BaRh2In9 [P6/mmm], Cd_In center (10-fold site), on 1 of 18 sublattice sites by r2SCAN+SOC -> electronic DOS in a window of about ±0.4 eV centered on the Fermi energy 0.239 states/eV per atom
MnPdAl2 [P4/mmm] by r²SCAN -> electronic DOS in a window of about ±0.4 eV centered on the Fermi energy 0.382 states/eV per atom, spin polarization ratio near the Fermi energy 2.73 %, maximum local spin moment 3.166 μ_B